Computed values

Task: estimate the PBEsol result for P incorporated on the C sublattice (next to 1 Nb and 3 Ta) in Ta₂NbSiC₄ (space group #156) (1 in 16).
Answer: electronic DOS in a window of about ±0.4 eV centered on the Fermi energy 0.389 states/eV per atom

Q: What does r2SCAN give for the neutral Ba vacancy in Cs₂BaThS₄ (space group #10) (32-atom cell)?
A: The total spin magnetic moment of the cell is 2 Bohr magnetons and the maximum local spin moment is 0.269 Bohr magnetons.

Q: What does PBEsol give for a (101)-oriented FeIn₂Se₄ surface (space group #121) (5.1 Å film)?
A: The total magnetic moment per atom is 0.57 μB per atom.

Q: What does r²SCAN+SOC give for a (100)-oriented Y₂Pt₂Bi surface (space group #127) (15.8 Å film) (remark: doubtful: it includes the strain energy of another functional's geometry)?
A: The γ_surf is 1.21 J/m^2.

Q: What does PBEsol give for Si incorporated on the Ga sublattice (4-fold site) in Ba₂Au₄ZnGa₃ (space group #21) (1 in 9)?
A: The electronic DOS in a window of about ±0.4 eV centered on the Fermi energy is 0.495 states/eV per atom.

Task: estimate the PBEsol result for neutral Cu in an interstitial position in AuAgF₆ (space group #149) (24-atom cell).
Answer: total spin magnetic moment of the cell 0.968 Bohr magnetons and maximum local spin moment 0.428 Bohr magnetons

Q: What does r2SCAN give for a (001)-oriented LaVO₄ surface (space group #88) (11.9 Å film)?
A: The calculated minimum direct energy gap is 3.349 eV.

Task: estimate the PBEsol result for a (11-20)-oriented slab of In₂Ga₂P₃As (about 10 Å thick (on the ordered crystal's own axes), with Sb for the outermost As).
Answer: ionization energy 5.05 eV

Q: What does DD-RSH-CAM give for Bi incorporated on the Cu sublattice in delafossite LaCuO₂ (1 in 8)?
A: The total spin magnetic moment of the cell is 2 Bohr magnetons.

Task: estimate the r2SCAN result for Ti₃InAl₂ (space group #123).
Answer: a-axis lattice constant 2.883 Å, c-axis length 12.28 Å, crystal density 5.084 g/cm³, mean nearest-neighbor separation 2.819 Å and min. internuclear distance 2.801 Å

Task: estimate the HISS result for a (001)-oriented CuCo₂As₂O₈ surface (space group #2) (6.2 Å film).
Answer: calculated energy gap 4.15 eV

Task: estimate the MS-B86bl result for the (101) surface of U3Si (space group I4/mcm) (4.8 Å film).
Answer: electronic DOS in a window of about ±0.2 eV centered on the Fermi energy 2.672 states/eV per atom

Q: What does LDA give for a two-dimensional crystal of TiP₂O₆F₂ (space group #164) (2 layers)?
A: The hole effective mass (harmonic mean over directions) is 1.241 m_e.

Q: What does r2SCAN give for YScCSe (space group #160)?
A: The a-axis lattice constant is 3.610 Å and the c-axis length is 19.41 Å.

Task: estimate the HSE06 result for Sb incorporated on the Pt sublattice (site 3 of 4) in a sheet of ordered PtS₀.₇₅Se₁.₂₅ (1 in 12) (remark: doubtful).
Answer: work function 4.48 eV

Q: What does r²SCAN+rVV10 give for HfRu6Zn (space group P-6m2)?
A: The mean atomic volume is 14.2 Å3/atom.

Task: estimate the HSE03 result for Zr₂WSi₂ (space group #127).
Answer: K0 185 GPa

Q: What does revPBE0 give for the neutral O vacancy (site 1 of 3) in Mg₅ZnO₆ (space group #164) (48-atom cell)?
A: The calculated gap between the highest occupied and lowest unoccupied levels is 2.925 eV.

Task: estimate the r2SCAN result for Ti3V2C5 (space group C2/m).
Answer: min. internuclear distance 2.095 Å

Task: estimate the r2SCAN result for a (10-10)-oriented D019 Fe₃Ge surface (space group #194) (4.4 Å film) (remark: doubtful: it includes the strain energy of another functional's geometry).
Answer: γ_surf 1.39 J/m^2

Q: What does PBEsol give for a (10-11)-oriented Ag₃Al₄ surface (space group #166) (7.6 Å film)?
A: The electronic DOS in a window of about ±0.2 eV centered on the Fermi energy is 0.402 states/eV per atom.

Q: What does rSCAN give for a neutral Sr-on-Pb antisite defect in SrPb₂O₂Cl₂ (space group #12) (28-atom cell, from the pure elements) (remark: doubtful: it includes the strain energy of another functional's geometry)?
A: The formation energy is -3.60 eV.

Q: What does HSE06 give for a neutral Co-on-Mo antisite defect (site 2 of 2) in Mo₂Rh₃Co₃ (space group #187) (24-atom cell)?
A: The electronic DOS in a window of about ±0.4 eV centered on the Fermi energy is 0.402 states/eV per atom, the spin polarization near the Fermi level is 14.96 %, the total spin magnetic moment of the cell is 18.47 Bohr magnetons and the maximum local spin moment is 2.459 Bohr magnetons.

Task: estimate the PBEsol result for a (110)-oriented MnCoPtAl surface (space group #216) (4.2 Å film).
Answer: γ_surf 2.12 J/m^2

Q: What does PBEsol give for Cr incorporated on the Al sublattice (6-fold site) in sillimanite (Al₂SiO₅) (1 in 8)?
A: The total spin magnetic moment of the cell is 3 Bohr magnetons and the maximum local spin moment is 2.494 Bohr magnetons.

Task: estimate the BEEF-vdW result for Rh incorporated on the Al sublattice in AlB₂ (space group #191) (1 in 18).
Answer: electronic DOS in a window of about ±0.4 eV centered on the Fermi energy 0.147 states/eV per atom

Q: What does LDA give for V₂WSi₆ (space group #21)?
A: The electronic DOS in a window of about ±0.4 eV centered on the Fermi energy is 0.414 states/eV per atom.

Task: estimate the r2SCAN result for ordered In₀.₅Al₀.₅S (space group #2).
Answer: CBM effective mass 0.21 m_e

Q: What does PBEsol give for CaMgAu₅ (space group #119)?
A: The formation energy from the elements is -0.54 eV/atom.

Task: estimate the PET-MAD-S 1.6 (machine-learned potential) result for InGa₂As₂Sb (space group #44) (remark: without LO-TO splitting).
Answer: top zone-centre optical mode 253 1/cm

Task: estimate the mTASK result for the (010) surface of RhSn4 (space group Ccce) (11.5 Å film).
Answer: electronic DOS in a window of about ±0.2 eV centered on the Fermi energy 0.387 states/eV per atom

Task: estimate the optB88-vdW result for NbMo₃S₄Se₄ (space group #187) (remark: doubtful: it includes the strain energy of another functional's geometry).
Answer: formation energy from the elements -0.91 eV/atom